DFT results

Compound & Space group & Case & Method & Remark & ⁶³Cu quadrupole coupling constant CQ [MHz] \\
\hline
monoclinic hafnium(IV) oxide & P2₁/c, #14 & complex of Cu at an interstitial site and Sc substituting for Hf (Cuᵢ–Sc_{Hf}), charge +1, spin 1/2, about C1 symmetry, nucleus: Cu with 4 O at 1.90 to 1.93 Å, 1 Sc at 2.51 Å and 1 Hf at 2.59 Å, part of the defect and with the most spin & r²SCAN on HSE06 geometries & not checked against measurements & 10.2 \\